First-principles data

We ran detailed balance with unit sticking on optB88-vdW//rev-vdW-DF2 on NO/Ru(10-15) (remark: the same calculation in rev-vdW-DF2 missed its lab check on binding energies) and found that its log10 k_des(200 °C) in s⁻¹ is -15.7, its log10 k_des(300 °C) in s⁻¹ is -10.0 and its log10 k_des(400 °C) in s⁻¹ is -6.0.
We ran detailed balance with unit sticking on r²SCAN+rVV10//rev-vdW-DF2 on MoOCl2/Mo(110) (remark: the same calculation in rev-vdW-DF2 missed its lab check on binding energies; some starts fell apart, so it may be short-lived) and found that its log10 k_des(200 °C) in s⁻¹ is -36.4, its log10 k_des(300 °C) in s⁻¹ is -26.9 and its log10 k_des(400 °C) in s⁻¹ is -20.2.
We ran detailed balance with unit sticking on RPBE//rev-vdW-DF2 on MoOCl4 on Mo/N-terminated β-Mo2N(001) (remark: the same calculation in rev-vdW-DF2 missed its lab check on binding energies; some starts fell apart, so it may be short-lived) and found that its log10 k_des(200 °C) in s⁻¹ is -26.9, its log10 k_des(300 °C) in s⁻¹ is -19.0 and its log10 k_des(400 °C) in s⁻¹ is -13.5.
We ran detailed balance with unit sticking on r²SCAN+rVV10//rev-vdW-DF2 on H2 adsorbed on the Si-terminated (112) surface of tetragonal WSi2 (remark: the same calculation in rev-vdW-DF2 missed its lab check on binding energies) and found that its log10 k_des(200 °C) in s⁻¹ is 11.4, its log10 k_des(300 °C) in s⁻¹ is 11.3 and its log10 k_des(400 °C) in s⁻¹ is 11.2.